| Compound | Case | Functional | Remark | Result |
|---|---|---|---|---|
| hydroxylated monoclinic HfO2(-111), with 2.3 terminal OH and 2.3 bridging OH per nm² | reaction O-H* + BBr3 → O-BBr2* + HBr (first ligand exchange), 1.31 nm² cell | r2SCAN+rVV10 | - | outward dipole of the supercell after the reaction and removal of any gaseous by-product, minus that of the pre-reaction surface -0.03 e Å |
| non-crystalline Ga-Zn oxide of metal composition Ga:Zn = 1:2 | O atom (bonded to 2 Ga and 1 Zn; 3.12 Å from the defect) at an O vacancy holding one H (charge -1; as H on metal; the missing O was bonded to 1 Ga and 3 Zn; nearest metals Zn at 1.3 Å, Ga at 1.7 Å, Zn at 2.0 Å, Zn at 2.1 Å and Zn at 3.2 Å) | r²SCAN | not checked against measurements; a learned potential made the glass; it may ionize in a larger cell; metals trap two of the electrons, and in HSE06 such forms are almost never as stable as charge +1; without the cell's charged background, about 0.2 eV higher per unit of positive charge; with the core hole its sign may differ | initial-state O 1s core-level shift (CLS) from the mean O binding energy in the defect-free film -0.04 eV; O 1s binding energy shift without final-state effects, relative to the same atom in the absence of the defect -0.13 eV |
| hydroxyl-terminated bixbyite Y2O3(111) with 3.1 bridging OH groups per square nanometer | surface Y atom (bonded to 5 O, and to O of the adsorbate; 1.5 Å below the adsorbate-free surface's top heavy atom; one of 3 alike) beside the adsorbed product of the step OH* + MeSO3H → O3SMe* + H2O, adsorption density 0.52 nm⁻² | HSE06 ΔSCF on r2SCAN+rVV10 geometries | its lab check passed, but had no case like this; the product may have lower forms; less sure for a transition metal in a compound | yttrium 3d5/2 core-electron binding energy shift (ΔCEBE) from the same level in the substrate 0.23 eV |
| perovskite BaTiO3 with 1 Ti replaced by Si in a supercell of 8 formula units | stress-free, space group Cm, pseudocubic axes a ≤ b ≤ c | PBEsol on r2SCAN+rVV10 geometries | this method missed its lab check; functionals give different forms of the perovskite cell | relative permittivity at optical frequencies for E ∥ b 5.33 |